DFT results

We ran LDA on Al2BP2As (I-4m2, #119) and found that its hole mass (harmonic mean over directions) is 0.288 m_e.
When NaScOsH6 (F-43m, #216) (in the NaLaOsH6 lattice) is calculated with DD-RSH-CAM, the calculated band gap is 4.03 eV.
When ZnLaPt2Al2 (P-3m1) is calculated with mBEEF, the density of states within about 0.2 eV of the Fermi level is 0.413 states/eV per atom.
We ran MACE-MPA-0 (machine-learned potential) on ZrNiGe (P-62m, #189) and found that its bulk modulus is 154 GPa.
When Na2CaHfTe4 (P2/m, #10) (-1.6% equibiaxial strain in (001)) is calculated with optB88-vdW (remark: doubtful: the gap is so narrow that the bands may be crossed or inverted), the calculated smallest direct gap is 0.142 eV.
We ran PBEsol+DMFT on TiCoRhCu (F-43m, #216) and found that its largest lasting moment of a d shell in the paramagnet is 0.421 μB, its largest instantaneous moment of a d shell is 1.571 μB and its mass enhancement of the quasiparticles is 1.441.
When TaInF6 (Fm-3m, #225) is calculated with SevenNet-l3i5 (machine-learned potential), the energy of formation is -2.99 eV per atom.
When CaPb2SnTe4 (P4/mmm, #123) (+2.4% equibiaxial strain in (001)) is calculated with GGA-PBEsol, the lowest optical phonon at the zone centre (negative if imaginary) is -36.14 cm⁻¹.
When Al5N2PAs2 (R3m) is calculated with r²SCAN, the density is 3.359 g/cm³, the mean distance to the nearest neighbour is 2.129 Å, the lattice constant a is 3.617 Å, the lattice constant c is 45.00 Å and the mean distance from the Al site to its first shell of neighbours is 2.214 Å.
We ran GGA-PBEsol on BeZn5S3Te3 (P3m1, #156) and found that its elastic constant C33 is 130.9 GPa, its elastic constant C44 is 23.45 GPa, its Poisson's ratio (Hill average) is 0.295, its longitudinal speed of sound in a polycrystal is 4.499 km/s, its transverse speed of sound in a polycrystal is 2.426 km/s and its elastic Debye temperature is 285.7 K.
We ran GGA-PBEsol on CsLuSTe (R3m, #160) and found that its elastic constant C13 is 22.74 GPa, its elastic constant C33 is 78.65 GPa, its elastic constant C44 is 24.38 GPa, its Poisson's ratio (Hill average) is 0.245, its longitudinal speed of sound in a polycrystal is 3.345 km/s and its transverse speed of sound in a polycrystal is 1.944 km/s.
When SnGe3O8 (P2/m) is calculated with TPSSh, the calculated band gap is 2.57 eV.
We ran LDA on K2Li2Cd2Se3S (C2) (remark: doubtful: it includes the strain energy of another functional's geometry) and found that its energy of formation is -1.10 eV per atom.
We ran HSE on Li2ZnSiS2Se2 (C2, #5) (remark: without LO-TO splitting) and found that its top optical phonon is 521 cm⁻¹.
We ran GGA-PBEsol on VInAsF6 (P3, #143) and found that its shear modulus (Hill average) is 5.91 GPa, its Young's modulus (Hill average) is 15.18 GPa, its elastic constant C11 is 48.07 GPa, its elastic constant C12 is 25.39 GPa, its elastic constant C13 is 3.83 GPa and its elastic constant C33 is 4.85 GPa.
When TaV2 Laves phase (Fd-3m, #227) is calculated with PET-OMat-S (machine-learned potential), the energy of formation is -0.12 eV per atom.
When Pd2CuAu (P4/mmm) is calculated with HSE (remark: doubtful: it relaxed to a cell whose proportions differ from the given one's by over 8%), the density of states within about 0.2 eV of the Fermi level is 0.266 states/eV per atom and the mean Fermi velocity is 7.762 10⁵ m/s.
When MoTaW4 (Cmmm, #65) is calculated with HSE (remark: without LO-TO splitting), the top optical phonon is 254 cm⁻¹.
When ZnAsS3 (C2/m, #12) (+1% equibiaxial strain in (001)) is calculated with HSE06+D3, the lowest optical phonon at the zone centre (negative if imaginary) is 51.78 cm⁻¹.
We ran LDA on TiAl3 (Pmmm, #47) and found that its density of states within about 0.2 eV of the Fermi level is 0.534 states/eV per atom.
When PdNb2S6 (C2/m, #12) is calculated with optB86b-vdW (remark: doubtful: it includes the strain energy of another functional's geometry), the energy of formation is -1.00 eV per atom.
We ran r²SCAN+SOC on CaZrBi2 (R-3m, #166) (uniaxially strained by -1.2% along [1-100]) and found that its density of states within about 0.2 eV of the Fermi level is 0.264 states/eV per atom and its mean Fermi velocity is 5.245 10⁵ m/s.
When Ba2Bi3 (Immm, #71) is calculated with PBEsol+SOC, the density of states within about 0.2 eV of the Fermi level is 0.467 states/eV per atom.
We ran AM05+SOC on TlInZnSiTe4 (I222, #23) (remark: doubtful: it includes the strain energy of another functional's geometry) and found that its energy of mixing from Tl2ZnSiTe4 and In2ZnSiTe4 in the I-42m structure is 1.122 meV/atom.
We ran r²SCAN on SrAg2GaAl (Imm2, #44) and found that its density is 6.006 g/cm³, its mean distance to the nearest neighbour is 2.759 Å, its lattice constant a is 4.438 Å, its lattice constant b is 4.556 Å, its lattice constant c is 10.94 Å and its mean distance from the Al site to its 4 nearest neighbours is 2.668 Å.
When ordered SrTe0.25Se0.75 (P4/mmm, #123) is calculated with SevenNet-l3i5 (machine-learned potential) (remark: without LO-TO splitting), the top optical phonon is 141 cm⁻¹.
When Pb2OSe (I-42d, #122) is calculated with GGA-PBEsol, the energy of formation is -0.57 eV per atom.
We ran GGA-PBEsol on Al3PAs2 (Pmm2, #25) and found that its bulk modulus is 77 GPa.
When LuH2Se2Cl (P21/m, #11) is calculated with ωB97X, the calculated band gap is 7.39 eV.
We ran r²SCAN on KRb3AuICl2 (Pm, #6) and found that its mean electron mass is 0.73 electron masses.
We ran HSE on zincblende CdSe (uniaxially strained by +3% along [111]) and found that its calculated smallest direct gap is 1.401 eV. In experiments on unstrained CdSe (zincblende, F-43m), the band gap is 1.7 eV (300 K).
We ran HSE on YCu4Zn2 (I4/mmm, #139) (+1.5% equibiaxial strain in (001)) and found that its volume is 15.4 Å³ per atom.